DFT results

restructured a-Si3N4 with NH2 and NH, one impact of a neutral 25 eV Cl atom, incidence along the surface normal, lateral distance 1.12 Å to the N atom 4.2 Å below the top and 0.41 Å to the Si atom 5.2 Å below the top, slab temperature 0 K by r2SCAN molecular dynamics (remark: one trajectory, not a mean; a learned potential made the glass) -> maximum E_recoil over all H atoms of the slab 0.39 eV